{"compound": "MgCaP2Se6", "space_group": "R3, rhombohedral", "method": "HSE06 hybrid DFT", "theoretical band-gap energy [eV]": 3.08}
{"compound": "In2CaAs2", "space_group": "P63/mmc, hexagonal", "method": "HSE06 hybrid DFT", "theoretical band-gap energy [eV]": 0.57}